DFT results

Compound & Space group & System & Theory & Work function [eV] \\
\hline
Ir2 Mo1 Ti3 & No. 164 & (10-13) slab & r²SCAN & 3.88 \\
Ag1 In3 Sc4 & No. 123 & (111) slab & r²SCAN & 3.83 \\
Al4 Fe5 Si1 & No. 123 & (105) slab & r²SCAN & 4.65 \\
Al1 Mn1 Pt1 & No. 194 & (10-12) slab & r²SCAN & 4.50 \\
NbPd6Ag & P4/mmm & (113) surface & r²SCAN & 4.76 \\
Ga3 Zn1 Zr3 & No. 12 & (113) slab & r²SCAN & 4.36 \\
Ba1 Cu4 S4 & No. 87 & (110) slab & r²SCAN & 3.27 \\
Fe6AlGe & R-3m & (12-38) surface & r²SCAN & 4.31 \\